First-principles data

With r2SCAN, we obtain for a neutral Si vacancy (site 4 of 5) in Ge7Si5 (space group P3m1) (48-atom cell) a mean outward shift of the defect site's first shell of neighbours of -0.160 Å and a largest shift of a host atom of 0.335 Å. With PBEsol, we obtain for a neutral missing Ti atom in BaPbTi2O6 (space group P4mm) (30-atom cell) a mean outward shift of the defect site's first shell of neighbours of 0.244 Å and a largest shift of a host atom of 1.310 Å. With PBE, we obtain for a neutral P-on-Ga antisite (site 2 of 2) in In3Ga2P3Sb2 (space group Cm) (30-atom cell) a mean outward shift of the defect site's first shell of neighbours of 0.032 Å and a largest shift of a host atom of 0.199 Å. With r2SCAN, we obtain for a neutral Mg vacancy (next to 2 As and 3 Br) in Mg4AsBr3Cl2 (space group P31m) (30-atom cell) a mean outward shift of the defect site's first shell of neighbours of 0.086 Å and a largest shift of a host atom of 0.228 Å. With PBEsol, we obtain for a neutral Y vacancy in YNbO4 (space group P2/c) (24-atom cell) a mean outward shift of the defect site's first shell of neighbours of 0.167 Å and a largest shift of a host atom of 0.324 Å. Calculations on a neutral Te-on-Se antisite (site 1 of 2) in WSeTe (space group P-6m2) (36-atom cell) with rev-vdW-DF2 yield a mean outward shift of the defect site's first shell of neighbours of 0.097 Å and a largest shift of a host atom of 0.098 Å. Calculations on a neutral missing In atom in InAlO3 (space group R32) (40-atom cell) with PBEsol yield a mean outward shift of the defect site's first shell of neighbours of 0.132 Å and a largest shift of a host atom of 0.466 Å. With PBE, we obtain for a neutral Fe vacancy in FeCoSi4 (space group R-3m) (24-atom cell) a mean outward shift of the defect site's first shell of neighbours of 0.017 Å and a largest shift of a host atom of 0.033 Å. With PBE, we obtain for a neutral missing C atom in Ti3CN2 (space group P-3m1) (24-atom cell) a mean outward shift of the defect site's first shell of neighbours of 0.076 Å and a largest shift of a host atom of 0.077 Å. With PBEsol, we obtain for a neutral missing Ge atom in GeSi2C2Sn (space group P3m1) (24-atom cell) a mean outward shift of the defect site's first shell of neighbours of -0.401 Å and a largest shift of a host atom of 0.498 Å. With r2SCAN, we obtain for a neutral missing Mg atom in MgZn2Se3 (space group P3m1) (24-atom cell) a mean outward shift of the defect site's first shell of neighbours of -0.102 Å and a largest shift of a host atom of 0.108 Å. With PBE, we obtain for a neutral missing Ti atom in tetragonal strontium titanate (30-atom cell) a mean outward shift of the defect site's first shell of neighbours of 0.074 Å and a largest shift of a host atom of 0.177 Å. With PBEsol, we obtain for a neutral P-on-Al antisite (site 2 of 2) in Ga2AlP3 (space group P3m1) (36-atom cell) a mean outward shift of the defect site's first shell of neighbours of 0.020 Å and a largest shift of a host atom of 0.040 Å. With PBEsol, we obtain for a neutral missing O atom (next to 4 Zn) in MgZn2O3 (space group P31m) (36-atom cell) a mean outward shift of the defect site's first shell of neighbours of -0.207 Å and a largest shift of a host atom of 0.249 Å. With PBEsol, we obtain for a neutral missing Zr atom in ZrTiSi2 (space group P2_1/m) (32-atom cell) a mean outward shift of the defect site's first shell of neighbours of -0.105 Å and a largest shift of a host atom of 0.149 Å. Calculations on a neutral missing Ge atom in W2MoGe2Si4 (space group Imm2) (27-atom cell) with PBE yield a mean outward shift of the defect site's first shell of neighbours of -0.025 Å and a largest shift of a host atom of 0.168 Å.